Hdmap adsorbed on Al-terminated Ni2Al3(10-11), Hdmap: 1-dimethylamino-2-propanol by rev-vdW-DF2 => ΔZPVE on adsorption 0.03 eV, q_Bader(ads) -0.32 e, work function change upon adsorption at one adsorbate per 1.21 nm² -1.26 eV, highest harmonic wavenumber of the adsorbate 3345 cm⁻¹
CH3C(CH3)NH adsorbed on the Al-terminated NiAl(100) surface by rev-vdW-DF2 => ΔZPVE on adsorption 0.01 eV, q_Bader(ads) -1.60 e, work function change upon adsorption at one adsorbate per 1.0 nm² -0.50 eV, highest harmonic wavenumber of the adsorbate 3252 cm⁻¹
TiF3 adsorbed on the (131) surface of C54-phase TiSi2 with mixed Si/Ti termination (lattice parameters a < b < c) by rev-vdW-DF2 => ΔZPVE on adsorption 0.04 eV, q_Bader(ads) -0.28 e, work function change upon adsorption at one adsorbate per 1.11 nm² 0.48 eV, highest harmonic wavenumber of the adsorbate 675 cm⁻¹